crystal & case & theory & remark & C_Q (e²qQ/h) of ⁷¹Ga [MHz] & asymmetry parameter of the nuclear quadrupole interaction \\
\hline
In-Ga-O in the amorphous phase (In:Ga at. ratio 1:5) & Ga atom (bonded to 4 O; 3.47 Å from the defect) at an O vacancy (charge +2; the missing O was bonded to 3 Ga; nearest metals Ga at 1.9 Å, Ga at 1.9 Å, Ga at 2.0 Å, Ga at 3.5 Å and Ga at 3.6 Å) & r2SCAN meta-GGA & such values missed their lab check; a learned potential made the glass & -13.5 & 0.84 \\